Calculated properties

Crystal, System, Theory, Remark, Result
adsorbate-free Mo(110) surface, "ordered monolayer of the amine C10H6F17N (R-NH2 → RNH2*, R = 1H,1H,2H,2H-perfluorodecyl), grafting density 2.38 molecules/nm², 1 per simulation cell", BEEF-vdW on rev-vdW-DF2 geometries, this kind of calculation missed its lab check; such changes were mostly too negative, change in work function on coating -1.00 eV
adsorbate-free W(110) surface, "ordered monolayer of the amine C4H11N (R-NH2 → RNH2*, R = butyl), grafting density 4.72 molecules/nm², 1 per simulation cell", r2SCAN+rVV10 on rev-vdW-DF2 geometries, this kind of calculation missed its lab check; such changes were mostly too negative, change in work function on coating -3.13 eV
bare (1̄11)-oriented monoclinic HfO₂ surface, "ordered monolayer of the thiol C12H26S (R-SH → RS* + H*, R = dodecyl, H* on a surface anion), grafting density 4.58 molecules/nm², 2 per simulation cell", BEEF-vdW on rev-vdW-DF2 geometries, "this kind of calculation missed its lab check; such changes were mostly too negative; protons moved, so the layer isn't quite the equation's product", "change in work function on coating (the step in the vacuum level, with no band bending) -0.65 eV"
bare Cu(111), "ordered monolayer of the carboxylic acid C3H6O2 (R-COOH → RCOO* + ½ H2, R = ethyl), 3.64 molecules per nm², 1 per cell", r2SCAN+rVV10 on rev-vdW-DF2 geometries, this kind of calculation missed its lab check; such changes were mostly too negative, change in work function on coating -1.06 eV
bare α-Al₂O₃(0001) slab, "ordered monolayer of the phosphonic acid C6H6F9O3P (R-PO(OH)2 → RPO3H* + H*, R = 1H,1H,2H,2H-perfluorohexyl, H* on a surface anion), grafting density 2.04 molecules/nm², 2 per simulation cell", BEEF-vdW on rev-vdW-DF2 geometries, "this kind of calculation missed its lab check; such changes were mostly too negative; protons moved, so the layer isn't quite the equation's product; includes a rearrangement of the surface", "change in work function on coating (the step in the vacuum level, with no band bending) 0.37 eV"
clean anatase TiO₂(101) surface, "ordered monolayer of the sulfonic acid C12H26O3S (R-SO3H → RSO3* + H*, R = dodecyl, H* on a surface anion), grafting density 3.45 molecules/nm², 2 per simulation cell", rev-vdW-DF2, this kind of calculation missed its lab check; such changes were mostly too negative, "change in work function on coating (the step in the vacuum level, with no band bending) -0.56 eV"